With DFT-r2SCAN, we obtain for YPu2F8 (yttrium plutonium fluoride) [C2/m] a total magnetic moment per atom of 1.0 μB/atom.
Calculations on K2TcBrCl5 [I4mm] with r²SCAN+rVV10 yield a total magnetic moment per atom of 0.0 μB/atom.
With r²SCAN+rVV10, we obtain for RbAgBiBr6 (rubidium silver bismuth bromide) [C2] a total magnetic moment per atom of 0.0 μB/atom.
Calculations on Co3AlO6 (cobalt aluminum oxide) [C2/m] with r²SCAN+U yield a total magnetic moment per atom of 0.6 μB/atom.